formula, symmetry, system, functional, remark, result, lab value
HfCo4Ge3, I4/mmm, -, r2SCAN meta-GGA, doubtful: it relaxed to a cell whose proportions differ from the given one's by over 8%, density of states within about 0.2 eV of the Fermi energy 0.288 states/eV per atom; spin polarisation of the electronic states near the Fermi level 64.41 %; Hill shear modulus 23.85 GPa; Hill-averaged Young's modulus 68.50 GPa; elastic modulus C11 247.4 GPa; elastic modulus C12 143.8 GPa, -
Co2HfSi2, I4/mmm, -, r2SCAN meta-GGA, -, atomic volume 13.0 Å^3/atom, -
Sr2CaB6O12, #148, -, DFT (PBEsol), -, atomic volume 11.6 Å^3/atom, -
TaNb2MoW12, Fmmm, at 16 GPa, r2SCAN meta-GGA, -, density of states within about 0.4 eV of the Fermi energy 0.391 states/eV per atom, -
Co7Sn, #225, -, PBEsol+DMFT, -, largest screened d-shell local moment in the paramagnetic phase 1.095 μB; maximum short-time (τ = 0) d-shell moment 1.741 μB; quasiparticle mass enhancement factor m*/m_b 2.506, -
Fe3Pt, P4/mmm, -, OFR2, doubtful, average v_F 2.614 10⁵ m/s, -
UHg2, P6/mmm, -, BEEF-vdW, -, lowest zone-center optical phonon frequency (negative if imaginary) 39.54 cm⁻¹, -
Fe3Mn2PdNi6, #25, -, HSE06 hybrid DFT, doubtful: the cell isn't fully relaxed, atomic volume 12.5 Å^3/atom, -
InAl3O6, #12, -, SevenNet-0 (machine-learned potential), -, lowest zone-center optical phonon frequency (negative if imaginary) 115.7 cm⁻¹, -
RuSn2, #225, -, PET-MAD-S 1.6 (machine-learned potential), -, polycrystalline longitudinal sound velocity 3.868 km s⁻¹; isotropic aggregate V_S 1.499 km s⁻¹; Debye characteristic temperature from elastic data 183.2 K, -
copper(II) metasilicate, #51, -, r2SCAN+D3(BJ), not the ground state; doubtful, conduction-band effective mass 2.50 m0, -
Mg3ZnSeS2Te, #5, -, DFT (PBEsol), -, enthalpy of formation -1.05 eV per atom, -
C5H3Cl2HgI2P, #15, -, r2SCAN+D3(BJ)+SOC, -, reciprocal of the direction-averaged inverse hole effective mass 0.960 m0, -
Mn2FeInN, P4/mmm, -, DFT-LDA, doubtful, enthalpy of formation -0.29 eV per atom, -
LiMnSbO, #51, -, BEEF-vdW, -, density of states within about 0.4 eV of the Fermi energy 0.249 states/eV per atom; largest local magnetic moment (spin contribution) 3.032 μB, -
CsNa2Bi, #166, -, HSE06 hybrid DFT, -, enthalpy of formation -0.43 eV per atom, -
Ca2ScO3F, #129, -, HSE06 hybrid DFT, -, calculated band-gap energy 5.28 eV, -
Ta5VCo10, #71, "+3% biaxial strain in (001), no Poisson relaxation", r2SCAN meta-GGA, doubtful: it relaxed to a cell whose proportions differ from the given one's by over 8%, density of states within about 0.4 eV of the Fermi energy 0.584 states/eV per atom; spin polarisation of the electronic states near the Fermi level 35.14 %; largest local magnetic moment (spin contribution) 1.747 μB; strain energy 34.30 meV per atom; mean in-plane normal stress in the tension-positive convention 13.07 GPa, -
Ni5GaAs, P4/mmm, -, PET-OMat-S (machine-learned potential), without LO-TO splitting, highest-frequency Γ mode without LO–TO splitting 298 cm⁻¹, -
W2C, P-31m, -0.8% uniaxial strain along [0001], HSE12s, -, calculated band-gap energy 0.00 eV, "unstrained W2C (hexagonal): band gap 0 eV (a metal, no gap)"
OsRuFe2P4, Pm, -, LAK, -, net spin moment 0.15 μB per atom, -
stannous sulfide, #38, -, r2SCAN+rVV10, -, reflectivity at 589 nm 45.90 %; real part of the complex refractive index at 589 nm 4.619; Im(ñ) at 589 nm 1.607; real part of the complex refractive index at 193 nm 1.505; Im(ñ) at 193 nm 2.103, "SnS (orthorhombic): refractive index 3.6 (single crystal, infrared, extrapolated to zero wavelength, excluding lattice and free-carrier parts, infrared reflection)"
Al2PSb, I-42d, -2.4% uniaxial strain along [100], DFT (PBEsol), -, calculated band-gap energy 1.02 eV, -
WMo3S6Se2, Imm2, -, optB88-vdW, -, conduction-band effective mass 0.64 m0, -